First-principles data

Task: estimate the DFT (PBE) result for MnReNi4In2 (No. 123) (remark: doubtful: the cell and its end members may not have kept one structure).
Answer: excess enthalpy over a mechanical mixture of Fm-3m MnNi2In and Fm-3m ReNi2In -35.61 meV atom⁻¹